Simulation summary

crystal  space group  method  result
orthorhombic GdCo₃P₂  #59  r2SCAN meta-GGA  μ0M 1.22 T; spin polarization ratio at the Fermi level 41 %
orthorhombic Hf₃FeRh₂GaAl₂  #44  r2SCAN meta-GGA  μ0M 0.16 T; spin polarization ratio at the Fermi level -59 %
cubic MgFeRh₂  #225  r2SCAN meta-GGA  μ0M 0.92 T; spin polarization ratio at the Fermi level -3 %
C10H12CoN2O8S2  C2/c  r2SCAN+rVV10  μ0M 0.099 T
tetragonal Sr₂EuCu₂NbO₈  #140  r2SCAN meta-GGA  μ0M 0.40 T
tetragonal Sc₂Rh  #140  r2SCAN meta-GGA  μ0M 0.057 T; spin polarization ratio at the Fermi level 15 %
Cs2YPu3O12  C2/m  r2SCAN meta-GGA  μ0M 0.17 T
trigonal Ti₃NbIn₂N₂  #156  r2SCAN meta-GGA  μ0M 0.014 T; spin polarization ratio at the Fermi level -1 %